Relaxed structures from a DFT study of interstitial Zn at the Ga core of the Lomer edge dislocation in GaAs (F-43m)

They can include metastable forms and reference structures, such as a clean host or a free molecule. Learned potentials proposed many of the starting structures, and made any amorphous part.

The defect in the dipole's cell (As280Ga280Zn), relaxed in r2SCAN:
561
Lattice="19.9079 -20.1493 -2.0116 19.9108 20.1493 1.9971 0 0 16.0337" pbc="T T T"
Ga 19.95 -18.003 -0.008
As 22.042 -16.563 -0.009
As 18.073 -16.511 -0.008
Ga 24.432 -12.284 -0.01
Ga 20.44 -12.246 -0.009
Ga 16.547 -12.142 -0.008
Ga 12.633 -11.978 -0.006
As 26.513 -10.887 -0.011
As 18.531 -10.75 -0.008
As 22.454 -10.81 -0.01
As 10.618 -10.673 -0.005
As 14.641 -10.679 -0.008
Ga 8.635 -6.677 -0.002
Ga 12.608 -6.68 -0.002
Ga 16.498 -6.558 -0.007
Ga 20.367 -6.471 -0.008
Ga 24.38 -6.47 -0.01
Ga 28.469 -6.379 -0.011
Ga 32.581 -6.377 -0.012
As 10.624 -5.373 0.004
As 6.722 -5.236 0.005
As 14.503 -5.217 -0.007
As 18.355 -5.032 -0.007
As 22.32 -5.027 -0.009
As 26.358 -4.975 -0.01
As 34.692 -4.974 -0.012
As 30.525 -4.853 -0.011
Ga 9.4 -1.227 0.016
Ga 11.832 -1.224 0.005
Ga 5.544 -0.824 0.002
Ga 15.68 -0.816 -0.007
Ga 1.536 -0.744 -0.001
Ga 19.694 -0.741 -0.008
Ga 23.729 -0.698 -0.009
Ga 37.322 -0.698 -0.014
Ga 27.819 -0.619 -0.01
Ga 33.234 -0.619 -0.012
As 19.552 -19.404 1.997
Ga 18.292 -15.094 1.997
Ga 22.257 -15.139 1.996
As 20.327 -13.67 1.996
As 24.345 -13.735 1.996
As 16.477 -13.517 1.998
Ga 18.53 -9.356 1.996
Ga 22.453 -9.362 1.993
Ga 26.503 -9.398 1.995
Ga 10.619 -9.332 1.999
Ga 14.634 -9.337 1.998
As 8.609 -8.02 2
As 12.632 -8.024 1.999
As 16.578 -7.927 1.997
As 20.47 -7.895 1.995
As 24.467 -7.93 1.994
As 28.513 -7.876 1.993
Ga 10.62 -4.03 2
Ga 6.84 -3.866 2.001
Ga 14.39 -3.857 1.999
Ga 18.161 -3.621 1.997
Ga 22.132 -3.596 1.995
Ga 26.222 -3.52 1.994
Ga 34.83 -3.519 1.992
Ga 30.526 -3.36 1.993
As 8.791 -2.52 2.001
As 12.44 -2.51 2
As 5.116 -2.218 2.002
As 16.113 -2.208 1.998
As 20.051 -2.146 1.996
As 24.06 -2.117 1.995
As 36.991 -2.117 1.99
As 28.223 -2.022 1.994
As 32.829 -2.022 1.992
Ga 8.183 1.912 2.001
Ga 13.052 1.917 1.998
Ga 4.052 2.099 2.003
Ga 17.181 2.102 1.996
Ga 21.193 2.147 1.996
Ga 25.13 2.207 1.995
Ga 35.924 2.207 1.99
Ga 28.792 2.684 1.993
Ga 32.259 2.68 1.992
As 10.62 3.109 2
As 6.239 3.469 2.001
As 14.996 3.472 1.998
As 19.1 3.586 1.997
As 23.07 3.638 1.996
As 26.77 3.934 1.994
As 34.282 3.933 1.991
As 30.527 4.278 1.993
Ga 8.602 7.714 2
Ga 12.636 7.718 1.999
Ga 16.71 7.867 1.997
Ga 20.703 7.899 1.995
Ga 24.598 8.008 1.994
Ga 28.514 8.171 1.993
As 10.618 9.241 2
As 14.632 9.269 1.999
As 18.689 9.336 1.997
As 22.611 9.394 1.994
As 26.506 9.469 1.994
Ga 24.639 13.577 1.999
Ga 16.768 13.688 1.999
Ga 20.767 13.668 2
As 18.824 15.125 1.998
As 22.778 15.099 2.004
Ga 19.945 -18.004 4.002
As 22.037 -16.564 4
As 18.07 -16.511 4
Ga 24.426 -12.275 3.997
Ga 20.437 -12.244 3.999
Ga 16.546 -12.141 4.003
Ga 12.633 -11.977 4.003
As 26.516 -10.888 3.999
As 22.449 -10.805 3.996
As 10.618 -10.672 4.004
As 14.64 -10.678 4.004
As 18.529 -10.748 4.001
Ga 8.635 -6.678 4.003
Ga 12.608 -6.68 3.999
Ga 16.498 -6.558 4.002
Ga 20.368 -6.473 4
Ga 24.379 -6.47 3.998
Ga 28.469 -6.38 3.997
Ga 32.582 -6.378 3.995
As 10.623 -5.373 3.996
As 6.722 -5.237 3.997
As 14.504 -5.218 4.004
As 18.356 -5.034 4
As 22.32 -5.027 3.999
As 26.358 -4.976 3.998
As 34.692 -4.975 3.995
As 30.525 -4.854 3.996
Ga 9.399 -1.227 3.986
Ga 11.832 -1.225 3.994
Ga 5.544 -0.824 4.003
Ga 15.68 -0.816 4.002
Ga 1.536 -0.744 4.008
Ga 19.694 -0.741 4
Ga 23.729 -0.698 3.999
Ga 37.322 -0.698 3.994
Ga 27.819 -0.619 3.998
Ga 33.234 -0.619 3.996
As 7.744 0.529 3.998
As 13.486 0.537 4.004
As 3.671 0.694 4.007
As 17.558 0.698 4
As 21.589 0.746 4
As 25.624 0.818 3.999
As 35.429 0.819 3.994
As 29.281 1.346 3.997
As 31.768 1.343 3.996
Ga 10.62 4.631 4.009
Ga 6.402 4.91 4.007
Ga 14.833 4.914 4.003
Ga 18.887 5.01 4.001
Ga 22.853 5.054 4
Ga 26.681 5.307 3.998
Ga 34.373 5.306 3.996
Ga 30.528 5.578 3.997
As 8.584 6.21 4.008
As 12.656 6.218 4.005
As 16.798 6.415 4.002
As 20.816 6.478 4
As 24.667 6.632 3.999
As 28.519 6.838 3.998
As 32.537 6.838 3.996
Ga 10.617 10.745 4.005
Ga 14.649 10.766 3.997
Ga 18.686 10.781 3.999
Ga 22.609 10.784 3.999
Ga 26.517 10.813 3.998
As 16.682 12.227 3.999
As 20.668 12.243 3.999
As 24.561 12.206 3.998
As 12.63 12.275 4.002
Ga 22.976 16.521 4
Ga 19.011 16.554 4.002
As 21.091 18.001 4.001
As 19.539 -19.408 6.003
Ga 18.288 -15.095 6.005
Ga 22.251 -15.138 6.004
As 20.323 -13.667 6.003
As 24.34 -13.725 5.996
As 16.474 -13.517 6.007
Ga 18.528 -9.355 6.006
Ga 22.454 -9.364 6.003
Ga 26.503 -9.398 6.003
Ga 10.618 -9.33 6.008
Ga 14.629 -9.331 6.007
As 8.608 -8.017 6.009
As 12.627 -8.015 6.008
As 16.576 -7.926 6.008
As 20.47 -7.896 6.005
As 24.466 -7.93 6.003
As 28.514 -7.877 6.002
Ga 10.629 -4.041 5.995
Ga 6.824 -3.879 5.999
Ga 14.386 -3.852 6.007
Ga 18.161 -3.621 6.004
Ga 22.132 -3.596 6.003
Ga 26.222 -3.52 6.002
Ga 34.828 -3.521 5.999
Ga 30.526 -3.36 6.001
As 8.787 -2.551 5.954
As 12.434 -2.5 5.999
As 5.087 -2.245 5.984
As 16.114 -2.207 6.006
As 20.052 -2.147 6.004
As 24.061 -2.118 6.003
As 36.986 -2.119 5.997
As 28.223 -2.023 6.002
As 32.827 -2.023 5.999
Ga 8.16 1.904 6.004
Ga 13.053 1.915 6.011
Ga 4.041 2.093 6.016
Ga 17.187 2.101 6.005
Ga 21.196 2.146 6.004
Ga 25.132 2.206 6.004
Ga 35.921 2.207 5.998
Ga 28.792 2.683 6.001
Ga 32.259 2.68 6.001
As 10.625 3.111 6.02
As 6.227 3.466 6.012
As 15.001 3.47 6.007
As 19.104 3.586 6.005
As 23.072 3.638 6.004
As 26.77 3.935 6.002
As 34.28 3.933 6
As 30.526 4.278 6.001
Ga 8.606 7.706 6.02
Ga 12.659 7.743 5.996
Ga 16.721 7.875 6.001
Ga 20.708 7.901 6.004
Ga 24.6 8.008 6.003
Ga 28.514 8.171 6.002
As 10.621 9.241 6.008
As 14.647 9.285 5.999
As 18.697 9.341 6.004
As 22.614 9.395 6.004
As 26.507 9.47 6.003
Ga 24.638 13.576 5.998
Ga 16.765 13.683 6.005
Ga 20.766 13.666 6.001
As 18.822 15.122 6.004
As 22.776 15.098 5.995
As 7.664 0.458 7.947
Ga 19.913 -18.006 8.009
As 21.98 -16.558 8.008
As 18.048 -16.509 8.009
Ga 24.431 -12.281 8.007
Ga 20.438 -12.246 8.009
Ga 16.545 -12.14 8.011
Ga 12.632 -11.977 8.012
As 26.516 -10.888 8.006
As 22.452 -10.809 8.007
As 10.617 -10.671 8.013
As 14.639 -10.676 8.011
As 18.53 -10.75 8.01
Ga 8.633 -6.675 8.012
Ga 12.6 -6.673 8.011
Ga 16.494 -6.555 8.012
Ga 20.366 -6.472 8.009
Ga 24.378 -6.469 8.007
Ga 28.469 -6.38 8.006
Ga 32.582 -6.378 8.005
As 10.615 -5.362 8.007
As 6.724 -5.227 8.011
As 14.498 -5.212 8.013
As 18.354 -5.032 8.01
As 22.319 -5.027 8.008
As 26.358 -4.976 8.006
As 34.693 -4.975 8.004
As 30.525 -4.854 8.005
Ga 9.347 -1.295 7.962
Ga 11.829 -1.221 8.01
Ga 5.497 -0.87 7.978
Ga 15.68 -0.813 8.007
Ga 1.526 -0.745 8.015
Ga 19.697 -0.742 8.007
Ga 23.731 -0.699 8.007
Ga 37.315 -0.7 8.002
Ga 27.819 -0.62 8.006
Ga 33.231 -0.62 8.004
As 13.496 0.549 8.027
As 3.653 0.689 8.018
As 17.566 0.696 8.007
As 21.593 0.744 8.007
As 25.626 0.817 8.007
As 35.423 0.817 8.002
As 29.28 1.346 8.005
As 31.766 1.342 8.004
Ga 10.702 4.668 8.008
Ga 6.388 4.912 8.012
Ga 14.865 4.928 8.002
Ga 18.901 5.011 8.008
Ga 22.86 5.054 8.009
Ga 26.684 5.307 8.007
Ga 34.371 5.306 8.004
Ga 30.528 5.578 8.005
As 8.598 6.194 8.021
As 12.699 6.256 7.994
As 16.82 6.427 8.005
As 20.826 6.48 8.008
As 24.671 6.633 8.007
As 28.52 6.838 8.006
As 32.536 6.839 8.005
Ga 10.621 10.745 8.012
Ga 14.649 10.764 8.01
Ga 18.69 10.784 8.009
Ga 22.613 10.789 8.008
Ga 26.517 10.816 8.007
As 16.683 12.226 8.01
As 20.671 12.249 8.008
As 24.565 12.215 8.007
As 12.632 12.275 8.012
Ga 22.957 16.502 7.998
Ga 19.006 16.552 8.009
As 21.084 17.997 8.008
As 19.54 -19.408 10.015
Ga 18.287 -15.095 10.013
Ga 22.251 -15.138 10.012
As 20.323 -13.668 10.014
As 24.339 -13.725 10.019
As 16.474 -13.517 10.015
Ga 18.528 -9.355 10.014
Ga 22.453 -9.364 10.011
Ga 26.502 -9.397 10.01
Ga 10.617 -9.329 10.017
Ga 14.628 -9.33 10.015
As 8.608 -8.014 10.018
As 12.625 -8.014 10.016
As 16.576 -7.926 10.015
As 20.469 -7.896 10.013
As 24.466 -7.93 10.011
As 28.514 -7.877 10.01
Ga 10.614 -4.041 10.017
Ga 6.82 -3.87 10.018
Ga 14.382 -3.847 10.016
Ga 18.158 -3.619 10.013
Ga 22.13 -3.595 10.012
Ga 26.221 -3.52 10.01
Ga 34.828 -3.521 10.009
Ga 30.525 -3.361 10.009
As 8.783 -2.53 10.017
As 12.419 -2.503 10.016
As 5.096 -2.224 10.019
As 16.109 -2.204 10.014
As 20.05 -2.146 10.013
As 24.06 -2.118 10.012
As 36.986 -2.119 10.007
As 28.223 -2.023 10.01
As 32.827 -2.023 10.008
Ga 10.148 0.556 10.018
Zn 7.574 1.669 10.018
Ga 13.178 2.015 10.015
Ga 3.98 2.12 10.02
Ga 17.24 2.104 10.013
Ga 21.216 2.146 10.013
Ga 25.139 2.205 10.012
Ga 35.908 2.206 10.007
Ga 28.793 2.682 10.01
Ga 32.254 2.68 10.009
As 10.883 3.208 10.017
As 6.098 3.518 10.018
As 15.114 3.506 10.015
As 19.142 3.592 10.014
As 23.086 3.639 10.013
As 26.774 3.935 10.011
As 34.272 3.934 10.008
As 30.524 4.279 10.01
Ga 8.607 7.708 10.017
Ga 12.653 7.734 10.016
Ga 16.721 7.873 10.015
Ga 20.709 7.902 10.013
Ga 24.601 8.009 10.012
Ga 28.514 8.172 10.011
As 10.622 9.241 10.017
As 14.645 9.279 10.016
As 18.697 9.341 10.015
As 22.615 9.398 10.012
As 26.507 9.472 10.012
Ga 24.64 13.583 10.011
Ga 16.766 13.684 10.015
Ga 20.769 13.67 10.013
As 18.822 15.123 10.014
As 22.778 15.104 10.012
Ga 19.945 -18.004 12.016
As 22.038 -16.564 12.016
As 18.07 -16.511 12.017
Ga 24.426 -12.275 12.017
Ga 20.437 -12.244 12.018
Ga 16.545 -12.14 12.019
Ga 12.632 -11.976 12.02
As 26.516 -10.888 12.013
As 22.449 -10.805 12.019
As 10.617 -10.671 12.021
As 14.639 -10.676 12.019
As 18.529 -10.749 12.019
Ga 8.633 -6.675 12.024
Ga 12.6 -6.673 12.02
Ga 16.494 -6.555 12.018
Ga 20.367 -6.472 12.017
Ga 24.379 -6.469 12.015
Ga 28.469 -6.38 12.014
Ga 32.582 -6.378 12.014
As 10.616 -5.362 12.026
As 6.724 -5.227 12.024
As 14.498 -5.212 12.018
As 18.354 -5.032 12.017
As 22.319 -5.027 12.016
As 26.357 -4.975 12.014
As 34.692 -4.975 12.013
As 30.525 -4.854 12.014
Ga 11.829 -1.221 12.022
Ga 15.68 -0.813 12.021
Ga 1.527 -0.745 12.025
Ga 19.697 -0.742 12.019
Ga 23.731 -0.699 12.016
Ga 37.316 -0.7 12.012
Ga 27.819 -0.62 12.015
Ga 33.231 -0.62 12.013
As 13.496 0.549 12.003
As 3.654 0.689 12.021
As 17.566 0.695 12.019
As 21.593 0.744 12.018
As 25.626 0.816 12.017
As 35.423 0.817 12.012
As 29.28 1.345 12.015
As 31.766 1.342 12.013
Ga 10.702 4.668 12.025
Ga 6.388 4.913 12.024
Ga 14.865 4.928 12.029
Ga 18.902 5.012 12.019
Ga 22.86 5.054 12.017
Ga 26.684 5.307 12.015
Ga 34.371 5.306 12.013
Ga 30.528 5.578 12.014
As 8.598 6.194 12.013
As 12.7 6.256 12.039
As 16.821 6.427 12.025
As 20.826 6.481 12.019
As 24.671 6.633 12.016
As 28.52 6.839 12.015
As 32.536 6.839 12.013
Ga 10.621 10.745 12.021
Ga 14.649 10.764 12.021
Ga 18.69 10.784 12.019
Ga 22.613 10.79 12.017
Ga 26.517 10.818 12.016
As 16.683 12.226 12.02
As 20.671 12.249 12.018
As 24.565 12.216 12.016
As 12.632 12.275 12.021
Ga 22.967 16.515 12.017
Ga 19.007 16.553 12.019
As 21.084 17.999 12.017
Ga 9.348 -1.297 12.073
Ga 5.499 -0.869 12.059
As 7.667 0.459 12.089
As 19.552 -19.404 14.022
Ga 18.292 -15.095 14.021
Ga 22.257 -15.14 14.02
As 20.328 -13.67 14.021
As 24.346 -13.735 14.018
As 16.477 -13.519 14.022
Ga 18.528 -9.354 14.022
Ga 22.452 -9.362 14.022
Ga 26.503 -9.397 14.017
Ga 10.618 -9.33 14.025
Ga 14.629 -9.331 14.023
As 8.608 -8.017 14.027
As 12.627 -8.015 14.024
As 16.576 -7.926 14.022
As 20.469 -7.894 14.022
As 24.466 -7.93 14.019
As 28.512 -7.876 14.019
Ga 10.629 -4.041 14.038
Ga 6.824 -3.878 14.036
Ga 14.386 -3.852 14.024
Ga 18.161 -3.621 14.022
Ga 22.132 -3.596 14.021
Ga 26.222 -3.52 14.019
Ga 34.828 -3.52 14.018
Ga 30.525 -3.36 14.018
As 12.434 -2.499 14.033
As 16.114 -2.207 14.022
As 20.052 -2.147 14.022
As 24.061 -2.118 14.021
As 36.986 -2.118 14.017
As 28.223 -2.022 14.019
As 32.827 -2.023 14.017
Ga 8.161 1.904 14.032
Ga 13.053 1.915 14.019
Ga 4.042 2.092 14.024
Ga 17.187 2.101 14.021
Ga 21.196 2.146 14.021
Ga 25.131 2.206 14.021
Ga 35.921 2.206 14.015
Ga 28.792 2.683 14.019
Ga 32.259 2.68 14.017
As 10.625 3.111 14.013
As 6.228 3.466 14.024
As 15.001 3.47 14.023
As 19.104 3.586 14.022
As 23.072 3.638 14.021
As 26.77 3.934 14.019
As 34.28 3.933 14.017
As 30.526 4.278 14.018
Ga 8.606 7.706 14.015
Ga 12.659 7.744 14.036
Ga 16.722 7.876 14.029
Ga 20.709 7.903 14.023
Ga 24.601 8.01 14.02
Ga 28.514 8.172 14.019
As 10.621 9.242 14.025
As 14.648 9.285 14.032
As 18.698 9.343 14.026
As 22.615 9.398 14.021
As 26.507 9.473 14.02
Ga 24.64 13.583 14.021
Ga 16.765 13.684 14.025
Ga 20.769 13.67 14.023
As 18.822 15.123 14.023
As 22.778 15.105 14.022
As 8.788 -2.552 14.081
As 5.088 -2.244 14.054
As 7.744 0.529 16.039
As 13.486 0.537 16.027
As 3.671 0.694 16.033
As 17.558 0.698 16.026
As 21.589 0.746 16.025
As 25.623 0.818 16.025
As 35.429 0.819 16.02
As 29.281 1.346 16.023
As 31.768 1.343 16.022
Ga 10.62 4.63 16.024
Ga 6.402 4.91 16.029
Ga 14.833 4.914 16.027
Ga 18.887 5.01 16.026
Ga 22.853 5.054 16.025
Ga 26.681 5.307 16.023
Ga 34.373 5.306 16.021
Ga 30.528 5.578 16.022
As 8.584 6.21 16.027
As 12.656 6.218 16.026
As 16.798 6.415 16.027
As 20.816 6.477 16.025
As 24.667 6.632 16.023
As 28.518 6.837 16.022
As 32.537 6.838 16.021
Ga 10.618 10.746 16.029
Ga 14.65 10.767 16.034
Ga 18.69 10.785 16.03
Ga 22.612 10.79 16.025
Ga 26.516 10.816 16.024
As 16.683 12.228 16.031
As 20.671 12.249 16.028
As 24.564 12.215 16.025
As 12.631 12.275 16.03
Ga 22.958 16.503 16.036
Ga 19.007 16.554 16.027
As 21.085 17.998 16.027
